[B3LYP-D4/C-PCM with 12 explicit outer waters] aqueous [Ni(NO3)2(H2O)4], octahedral, triplet, ligand bound by 2 O; ligand, in any protonation state: nitrate: ⟨r(Ni–O_lig)⟩ = 2.141 angstrom, average Ni–O distance to the coordinated water molecules = 2.067 angstrom, number of hydrogen bonds accepted from the solute by outer-shell water molecules = 6, total number of HBs accepted from the outer solvating waters = 6
[B2GP-PLYP-D3(BJ)//ωB97X-D3(BJ)] gas-phase EI fragmentation pathway GaH2(OH2) + e⁻ → GaH(OH2) + H⁺ + 2e⁻ (remark: not checked against measurements): thermodynamic threshold (T = 0 K) = 15.32 eV